With PBEsol + Landauer transport, we obtain for the Σ39 (752)[-111] symmetric tilt grain boundary in CsCl-type RhAl (remark: the same calculation in r2SCAN missed its lab check on pure metals' clean boundaries) a specific resistance of 4.62 fΩ m², a R̄ of 66.6 % and a Landauer–Büttiker conductance per unit area of 0.1441 ×10¹⁵ S/m².

With HSE06, we obtain for interstitial silver in alpha-quartz silica (P3$_{2}$21, No. 154) (charge +2, spin 1/2, about C2 symmetry, nucleus: Si with 4 O at 1.59 to 1.66 Å, 3.36 Å from the atom with the most spin, mean of 2 alike) a Voronoi atomic spin population ρ of 0.000 electrons.

Calculations on the reaction Zr* + Hacnac(g) → Zr(acnac)* + H* (on O) (acnac = 4-iminopent-2-en-2-olate) at a top Zr atom (originally bonded to 6 O) on bare monoclinic ZrO2(-111) (1.33 nm² cell) with rev-vdW-DF2//r²SCAN+rVV10 (remark: not checked against measurements) yield a reaction energy ΔE for taking up the ligand of -1.97 eV.

With r²SCAN+rVV10, we obtain for the etch step H2O2(g) → H2O (near the surface, with no covalent bond to it) + O (on the site's own Si and its neighbour Ge), with the surface's Si-Ge (the named bond) parted (the first reaction of H2O2 near the Si-Ge dimer bond of (*Ge)2(*GeH)SiH; Ge in place of three of the site's Si neighbours) on (2×1) Si(100) with H on every dimer atom, one each (simulation cell with a 1.18 nm² cross-section parallel to the surface) a zero-point energy correction to the activation barrier, relative to the adsorbed state of -0.04 eV, a zero-point energy correction to the transition-state energy, relative to the separated reactants of -0.01 eV, a zero-point energy contribution to the adsorption energy prior to reaction of 0.03 eV and a reaction ZPE change, ΔZPE_rxn (product minus separated reactants) of 0.04 eV.

Calculations on Ti on Nb's site in Nb (Im-3m) with PBEsol (remark: a doubtful electronic state; this method missed its lab check) yield a relaxation volume of -1.1 Å^3.

Calculations on interstitial Mg in WO3 (P21/c) with r²SCAN yield a QTAIM charge of the Mg atom with the defect in the +2 charge state of 1.78 e.

Calculations on the reaction Ir(CH2CHCH2)(CO)3(g) + 2 Al(CH3)2Cl(g) → IrAl(s) + Al(CH3)Cl2(g) + CH3CHCH2(g) + 3/2 C2H2(g) + 3 CO(g) + 5/2 H2(g) with optB88-vdW//rev-vdW-DF2 (remark: this method missed its lab check, putting depositions too far uphill) yield a ΔE$_{el}$ for the reaction of 4.42 eV, a ΔG$_{rxn}$ (200 °C, each gas at 1 bar) of 0.21 eV, a ΔG$_{rxn}$ (300 °C, each gas at 1 bar) of -0.53 eV and a ΔG$_{rxn}$ (400 °C, each gas at 1 bar) of -1.27 eV.

Calculations on interstitial H in amorphous Ga-Zn oxide (Ga:Zn = 1:1) (162-atom sample no. 7) with HSE06 (remark: a learned potential made the glass; the activation energy is too high, to judge by measurements) yield a long-range diffusion barrier relative to the most stable site, q = +1 of 1.30 eV.

Calculations on gaseous Co(CO)2 (name: dicarbonylcobalt) with ωB97M-V without VV10//ωB97X-D3(BJ) yield a dipole moment of 0.00 D.

Calculations on wurtzite Al$_{0.75}$Sc$_{0.25}$N containing 16.7 at.% gadolinium relative to total cations (fully relaxed, single Al$_{28}$Sc$_{12}$Gd$_{8}$N$_{48}$ SQS, single domain) with HSE06 (remark: not checked against measurements) yield an elastic modulus C11 of 259 GPa, an elastic modulus C12 of 137 GPa, an elastic modulus C13 of 125 GPa, an elastic modulus C33 of 201 GPa and an elastic modulus C44 of 87 GPa.

With rev-vdW-DF2, we obtain for an overlayer of CH$_{3}$CH(CH$_{3}$)O on Al-terminated Al$_{3}$Ti(110) (1.4 nm² of surface per periodic cell) a Φ at 0.7 adsorbates per nm² of 3.88 eV, a layer-averaged Bader charge of the adsorbates at a surface density of 0.7 nm⁻² of -0.98 e, a Φ at 1.4 adsorbates per nm² of 3.41 eV, a layer-averaged Bader charge of the adsorbates at a surface density of 1.4 nm⁻² of -0.98 e, a Φ at 2.9 adsorbates per nm² of 2.92 eV and a layer-averaged Bader charge of the adsorbates at a surface density of 2.9 nm⁻² of -0.99 e.

Calculations on MoO2Br2 adsorbed on a-MoO$_{3}$ with 4.1 OH/nm² (Mo native oxide model) (cell footprint 1.46 nm²) with r²SCAN+rVV10 (remark: one patch of a glass that a learned potential made) yield a closest Mo···O contact, Mo of the molecule to O of the surface of 2.37 angstrom, a closest O···H contact, O of the molecule to H of the surface of 1.75 angstrom, a largest Mo-O bond stretch on adsorption of 3 % and a q$_{Bader}$ of the adsorbed molecule of 0.05 e.

With ωB97M-V//ωB97X-D3(BJ), we obtain for the gas-phase dissociative ionization e⁻ + Rh(C5Me5)(cod) → Rh(C5Me5)⁺ + cod + 2 e⁻ (cod: 1,5-cyclooctadiene) (remark: not checked against measurements) a thermodynamic threshold energy at 0 K of 9.23 eV.

With PBEsol + Landauer transport, we obtain for W at the symmetric Σ5 (310)[001] tilt GB in Mo (bcc) (substitutional (Mo replaced), solute loading 6.37 atoms per nm²) (remark: the same calculation in r2SCAN missed its lab check on pure metals' clean boundaries; the solute hardly binds there; the solute's site lies off the boundary plane; may not be converged) an increase in resistance-area product over the clean boundary of 0.027 fΩ m², a specific resistance of 0.665 fΩ m², a R̄ of 45.7 % and a Landauer–Büttiker conductance per unit area of 0.6875 ×10¹⁵ S/m².

With harmonic transition-state theory on rev-vdW-DF2, we obtain for SiHBr$_{3}$(ads) → SiBr$_{3}$(ads) + H(ads) on Si-terminated NbSi$_{2}$(10-12) (remark: this method missed its lab check on barriers; no saddle was found on the path) a 200 °C forward rate constant, log10(k/s⁻¹) of 13.0, a 300 °C forward rate constant, log10(k/s⁻¹) of 13.1, a 400 °C forward rate constant, log10(k/s⁻¹) of 13.1, a log10(k$_{rev}$/s⁻¹) at 300 °C, per site at unit coverages of 2.9 and a log10 γ at 300 °C, γ = reaction probability per gas-surface collision of -0.2.

Calculations on an O atom (bonded to 2 In and 2 Zn; 3.17 Å from the defect) at an O vacancy (charge +2; the missing O was bonded to 1 In, 1 Ga and 2 Zn; nearest metals Zn at 2.3 Å, Zn at 2.3 Å, Ga at 2.9 Å, Ga at 3.2 Å and In at 3.7 Å) in amorphous phase of In-Ga-Zn-O with 4:2:3 cation stoichiometry with r²SCAN (remark: such values missed their lab check; a learned potential made the glass; includes a lasting rearrangement of the glass) yield a ¹⁷O quadrupole coupling constant (C_Q) of 2.72 MHz and a η$_{Q}$ of 0.54.

Calculations on gaseous GaClBr (name: bromochlorogallium) with CCSD(T)//ωB97X-D3(BJ) (remark: not checked against measurements) yield a vertical ionization energy of 9.03 eV, an adiabatic ionization potential of 7.95 eV, a vertical electron affinity of 2.51 eV, an adiabatic electron affinity (AEA) of 3.13 eV and an anion vertical electron detachment energy (VEDE) of 3.72 eV.

With B2GP-PLYP-D3(BJ)//ωB97X-D3(BJ), we obtain for the gas-phase dissociative electron attachment e⁻ + SiHMe → SiH⁻ + CH3 (remark: not checked against measurements) a thermodynamic threshold energy at 0 K of 1.89 eV.

With ωB97M-V//r²SCAN+rVV10, we obtain for Pt(MeCp)Me3 adsorbed on AlN(0001), with NH2 on three in four of the top Al atoms and NH3 on the rest (1.00 intact molecules per nm²) (remark: not checked against measurements; the slab has an unscreened polarization field) an E$_{ads}$ (negative for stable adsorption) of -0.70 eV.

With PBE0-D3(BJ), we obtain for the gas-phase reaction YCl2(OEt) → YCl2 + OEt an Y-O internuclear distance to the outgoing ligand in the undissociated reactant of 1.968 angstrom, a total Mayer-Wiberg bond order to the leaving ligand of 1.04, a relaxed stretching force constant of the bond being broken of 350 N/m, a Q$_{Bader}$(L), L = leaving ligand, reactant geometry of -0.68 e and a D$_{e}$ (frozen fragment geometries) of 491 kJ mol⁻¹.

With DD-PBE0 on HSE06 geometries, we obtain for hafnium-site zirconium in monoclinic hafnium oxide (charge -1, spin 1/2, about C1 symmetry, nucleus: Hf with 7 O at 2.05 to 2.25 Å, 5.77 Å from the atom with the most spin) a Voronoi atomic spin population ρ of 0.005 electrons.

Calculations on an isolated pair of neutral Cu and Pd atoms (lowest electronic state found, relative to the separate atoms) with scalar-relativistic CCSD(T) (remark: not checked against measurements; less sure, as one determinant describes the pair poorly) yield a two-body interaction energy at 1.3 Å separation of 33.17 eV and a two-body interaction energy at 1.8 Å separation of 1.581 eV.

With RPBE + Boltzmann transport with electron-phonon scattering, we obtain for EuGe2-type calcium disilicide (P-3m1, No. 164) (remark: the same calculation in r2SCAN missed its lab check) a ρ$_{ph}$ along the a axis at 295 K of 23.6 μΩ-cm, an electron-phonon resistivity at 295 K along [001] of 35.9 μΩ-cm, a phonon-limited electrical resistivity at 295 K from the direction-averaged conductivity of 26.6 μΩ-cm and a carrier mean free path of the electrons at 295 K, as the ρλ product over the electron-phonon resistivity of 14.5 nm.

With r²SCAN ΔSCF, we obtain for an O atom (of a hydroxyl; neighbours Ga at 1.84 Å (which has 4 O), Zn at 2.00 Å (4 O); H at 0.982 Å; 0.98 Å from the defect) at interstitial H (charge +1; as a hydroxyl; nearest metals Ga at 2.3 Å, Zn at 2.6 Å, Zn at 2.8 Å, Ga at 3.3 Å and In at 3.5 Å) in InGaZnO$_{4}$ in a low-density amorphous state at 5.24 g/cm³ (remark: a learned potential made the glass; without the cell's charged background, about 0.2 eV higher per unit of positive charge) an E$_{B}$(O 1s) − ⟨E$_{B}$(O 1s, defect-free film)⟩ of 1.85 eV.